r²SCAN predicts that Sc2MgAg3 [P4/mmm] has a partial DOS of Sc 3d states at E_F per eV and Sc atom of 1.19 and a partial DOS of Ag 4d states at E_F per eV and Ag atom of 0.066.
r²SCAN gives Zn6Nb6N [Fd-3m] a partial DOS of Nb 4d states at E_F per eV and Nb atom of 0.61, a partial DOS of Zn 3d states at E_F per eV and Zn atom of 0.012 and a partial DOS of N 2p states at E_F per eV and N atom of 0.037.